{"compound": "α-quartz SiO2(0001) with a geminal silanol density of 9.7 nm⁻²", "system": "etch step (*O)SiF3 + Cl2(g) → *OCl + SiClF3(g) (Cl2 breaking the last Si-O back bond; once the site has reacted with 1 HF), simulation box with 1.44 nm² in-plane area", "method": "rev-vdW-DF2//r2SCAN+rVV10", "remark": "not checked against measurements", "adsorption energy before reaction (negative if bound) [eV]": -0.18, "reaction energy (from the separated reactants to the separated products) [eV]": 1.45, "reaction energy (from the separated reactants to the adsorbed products, before desorption) [eV]": 1.06, "desorption energy of the gaseous product [eV]": 0.39}
{"compound": "(111) surface of silicon with every outermost atom terminated by a single hydrogen atom", "system": "etch step (*Si)SiBr3 + HCl(g) → *SiH + SiBr3Cl(g) (HCl breaking the last Si-Si back bond), simulation box with 1.15 nm² in-plane area", "method": "RPBE//r2SCAN+rVV10", "remark": "not checked against measurements", "adsorption energy before reaction (negative if bound) [eV]": 0.04, "reaction energy (from the separated reactants to the separated products) [eV]": -1.01, "reaction energy (from the separated reactants to the adsorbed products, before desorption) [eV]": -0.92, "desorption energy of the gaseous product [eV]": -0.10}